DFT results

crystal & symmetry & system & theory & electronic DOS in a window of about ±0.2 eV centered on the Fermi energy [states/eV per atom] & degree of spin polarisation around EF [%] & highest spin moment of any atom [μB] \\
\hline
D019 WCo3 & P63/mmc & +1.2% biaxial strain in the (0001) plane & MS-PBEl & 0.651 & 5.07 & 0.484 \\